DFT results

formula	case	functional	remark	log10 of the rate constant of the reaction from the adsorbed state in s⁻¹ (250 °C)
amorphous SiO2 with 4.1 OH per nm²	reaction WCl5 → WCl4* + Cl*, 1.45 nm² cell, gas at 10 Pa	transition-state theory on optB88-vdW//r2SCAN+rVV10	r2SCAN+rVV10 missed its lab check on sticking probabilities; one patch of a glass that a learned potential made; the slab has a lower form; with estimated vibrations	-14.1